First-principles data

At the r2SCAN-D4//ωB97X-D3(BJ) level, gaseous WO(NMe2)2 (name: bis(dimethylamido)oxotungsten) (remark: not checked against measurements) shows a vertical ionization potential of 6.15 eV, an AIE of 6.12 eV, an electron affinity (adiabatic) of 0.25 eV and a VDE of the anion of 0.94 eV. At the CCSD(T)//ωB97X-D3(BJ) level, gaseous Ga(O)Me (name: methyloxogallium) (remark: not checked against measurements) shows a vertical ionization potential of 9.74 eV, an AIE of 9.46 eV, an electron affinity (adiabatic) of 0.52 eV and a VDE of the anion of 1.31 eV. At the r2SCAN-D4//ωB97X-D3(BJ) level, gaseous toluene (remark: this method's mean absolute error is over its lab check's limit) shows a vertical ionization potential of 8.73 eV. At the CCSD(T)//ωB97X-D3(BJ) level, gaseous MgMe (name: methylmagnesium) (remark: not checked against measurements) shows a vertical ionization potential of 6.60 eV, an AIE of 6.58 eV, an EA (vertical) of 0.87 eV, an electron affinity (adiabatic) of 0.94 eV and a VDE of the anion of 0.92 eV. At the CCSD(T)//ωB97X-D3(BJ) level, gaseous WCl3(OH) (name: trichloro(hydroxo)tungsten) (remark: not checked against measurements) shows a vertical ionization potential of 8.02 eV, an AIE of 7.68 eV, an EA (vertical) of 1.12 eV, an electron affinity (adiabatic) of 2.14 eV and a VDE of the anion of 2.97 eV. At the PBE0-D3(BJ)//ωB97X-D3(BJ) level, gaseous Pd(allyl) (name: (allyl)palladium) (remark: not checked against measurements) shows a vertical ionization potential of 6.51 eV, an AIE of 6.36 eV, an adiabatic electron affinity (anion optimises to a rearranged structure) of 0.91 eV and a vertical detachment energy of the rearranged anion of 1.14 eV. According to r2SCAN-D4//ωB97X-D3(BJ), gaseous TaCl4(NHMe) (name: tetrachloro(methylamido)tantalum) (remark: not checked against measurements) has a vertical ionization potential of 9.65 eV, an AIE of 8.65 eV, an EA (vertical) of 1.71 eV, an electron affinity (adiabatic) of 1.95 eV and a VDE of the anion of 2.22 eV. According to PBE0-D3(BJ)//ωB97X-D3(BJ), gaseous GeO2 (name: germanium dioxide) has a vertical ionization potential of 11.80 eV.